Ca2Al2O5(010) covered by VH2(111) | r2SCAN+rVV10 (remark: this method failed a lab check: work of separation) | work of separation: 1.11 J/m²
BaTi4O9 in Pmmn | G0W0 with spin-orbit coupling | calculated energy band gap: 4.68 eV; vs lab value: band gap = 3.7 eV
BaSnO3(100) covered by TiN(100) | r2SCAN+rVV10 (remark: this method failed a lab check: work of separation) | work of separation: 2.72 J/m²
PrB6(111) covered by In(101) | r2SCAN+rVV10 | work of separation: 1.01 J/m² | minimum interfacial distance: 2.60 Å | CPD: -0.160 eV
Fm-3m Cu(111) on Pnma ThS2(001) | r2SCAN+rVV10 | minimum interfacial distance: 2.40 Å | interfacial dipole: 1.07 eV
Fm-3m Au(110) on P63/mmc AgAlO2(10-10) | r2SCAN+rVV10 with HSE06 band edges (remark: this method failed a lab check: a barrier's change between two metals on one substrate) | electron Schottky barrier: 0.848 eV | hole Schottky barrier: 2.03 eV
413 MAX phase AlTi4N3 | DFT-r2SCAN | modulus of elasticity in shear: 164 GPa | Young's modulus: 391 GPa; vs lab value: shear modulus = 127 GPa (polycrystal, less than 1 vol% TiN), Young's modulus = 310 GPa
Fm-3m GeTe(110) on Pm-3m BaSnO3(110), fit 2 | r2SCAN+rVV10 with HSE06 band edges | VBO (GeTe relative to BaSnO3): 3.16 eV | CBO (GeTe relative to BaSnO3): 0.854 eV